Computed values

Niobium diffusion via vacancies in RhAl (Pm-3m) (Rh-site substitutional–vacancy pair, vacancy also on the Rh site) was studied in r²SCAN, where its net Bader charge of the Nb atom in the transition state equals -0.74 e, its transition-state niobium magnetic moment equals 0.79 μB, its V_rel (saddle point) equals 9.6 Å3, its closest Nb-Al contact in the saddle-point configuration equals 2.62 angstrom and its closest Nb-Rh contact in the saddle-point configuration equals 2.95 angstrom. An ordered monolayer of the carboxylic acid C8H8O2 (R-COOH → RCOO* + ½ H2, R = benzyl) on clean W(110) (3.54 molecules/nm², 1 per cell) was studied in rev-vdW-DF2, where its average number of bonds formed with the substrate equals 2 per molecule and its average length of the bonds between the molecule's oxygen and surface tungsten equals 2.09 angstrom. Within rev-vdW-DF2, the dissociation of adsorbed Nb(CH3)3Cl2 into adsorbed Nb(CH2)(CH3)2Cl2 and H on the Cl-covered, Si-terminated NbSi2(10-12) surface (7.8 Cl nm⁻²) (simulation cell of 1.53 nm² in the surface plane) (remark: the layer has a lower arrangement that the search missed; the surface itself rearranges; the layer rearranges into a higher form than its reference, and a lower one may exist) is found to have a carbon-hydrogen distance in the activated complex (bond being broken) of 1.85 angstrom, a transition-state imaginary-mode wavenumber with immobile slab atoms, sign dropped of 309 cm⁻¹, a net QTAIM charge on the adsorbate in the transition state of -1.36 e and an E_ZPE(TS) − E_ZPE(IS) of -0.02 eV. Within r²SCAN, Mg on Ru's site in amorphous Ru80P20 (mean over sites) (remark: this method missed its lab check; a learned potential made the glass; other atoms move most in some hops; some hops end in hardly any well; only 2 sites gave a value; sites were chosen for an easy hop of the host's atom) is found to have a vacancy-mechanism activation energy referenced to Ru self-diffusion, ΔE_m − E_b with E_b positive for attraction of -0.99 eV. the aqueous cleavage of the Si-O bond of SiF3-OSi(OH)3 (a cluster model of SiO2) by H3PO4 (6 further explicit waters, etchant at 1 mol/L, associative path) was studied in r2SCAN-D4/SMD//B3LYP-D4 (remark: this method missed its lab check; no saddle was found, so a constrained structure stands in for it), where its relative Gibbs energy of TS1 (Si-O formation, 25 °C, separated reactants taken as zero) equals 20.5 kJ mol⁻¹. A Zn atom (bonded to 4 O; 2.28 Å from the defect) at interstitial H (charge -1; as a hydroxyl; nearest metals Zn at 2.3 Å, Ga at 2.6 Å, In at 2.7 Å, In at 2.7 Å and In at 2.8 Å) in amorphous InGaZnO_x (In/Ga/Zn molar ratio 1/2/1) was studied in LAK on r2SCAN geometries (remark: such values missed their lab check; a learned potential made the glass; metals trap two of the electrons, and in HSE06 such forms are almost never as stable as charge +1; includes a lasting rearrangement of the glass), where its zinc-67 quadrupolar coupling C_Q equals 16.5 MHz. The 78 O atoms in amorphous In-Zn-O with In:Zn = 1:5 (defect-free quenched configuration #3) was studied in r²SCAN (remark: not checked against measurements; a learned potential made the glass), where its width (standard deviation) of the distribution of initial-state 1s shifts over oxygen atoms equals 0.29 eV, its most negative initial-state O 1s XPS chemical shift from the mean binding energy equals -0.73 eV and its highest O 1s binding energy shift from the atoms' average in the initial-state approximation equals 0.75 eV. Within RPBE on r2SCAN geometries, Zn_W in a-W4N (site-averaged) (remark: not checked against measurements; a learned potential made the glass) is found to have a site-substitution energy against elemental bulk Zn and W of 0.55 eV.